Simulation summary

crystal & space group & case & method & remark & result \\
\hline
amorphous In-Ga oxide (In:Ga = 2:1) & - & O atom (of those within 4 Å) whose 1s level changes most at an O vacancy (charge +2) & HSE06 ΔSCF on r²SCAN geometries & not checked against measurements; a learned potential made the glass; some sites aren't minima in HSE06; some sites include a lasting rearrangement of the glass & scatter (1σ) of the core-level O 1s binding-energy shift (over 7 sites) 0.39 eV \\
bare m-ZrO2(-111) surface & - & Cl atom (in Cl3Si; bonded to Si) of reacted SiCl4 (split into Cl3Si (on O and Zr) and Cl (on Zr)), 0.75 nm⁻² coverage & HSE06 ΔSCF on r²SCAN+rVV10 geometries & not checked against measurements; other products may be lower & core-level Cl 2p3/2 binding-energy shift (relative to Cl bonded to Si in gaseous SiCl4) -1.02 eV \\
wurtzite Al0.67Sc0.33N with Ca on 8.33% of the cation sites and O on 8.33% of the anion sites & - & stress-free, one quasi-random Al28Sc16Ca4N44O4 cell, lowest unconstrained path found for polarization reversal in 48 formula units & r²SCAN+rVV10 & not checked against measurements & switching barrier 62.7 meV per formula unit \\
monoclinic HfO2 & P21/c & Nb on Hf's site next to interstitial N, charge 0, at a 3-fold site of O, C1 symmetry, local vibrational mode: the only one, mainly a stretch of O-N & RPBE at r²SCAN's lattice & its lab check passed, but had no case like this; the structure may be metastable in r2SCAN & harmonic wavenumber 912 cm-1 \\